{"compound": "Ge dangling bond back-bonded to two Ge and one O near the GeO2/Ge(001) interface", "system": "0.9 Å into the Ge from interface 1, total charge -1, reaction: Ge-H + H in a bond of the channel → bare Ge + H2", "method": "HISS + transition-state theory with a kT/h prefactor", "remark": "one path at one site in one model; the bonds that change differ from those named; not checked against measurements", "log10(k_forward [s⁻¹]), ZPE included, at 125 °C": 1.2, "log10(k_forward [s⁻¹]), ZPE included, at 400 °C": 6.2, "log10 of the ZPE-corrected reverse rate constant in s⁻¹ at 125 °C": -2.9, "log10 of the ZPE-corrected reverse rate constant in s⁻¹ at 400 °C": 3.8}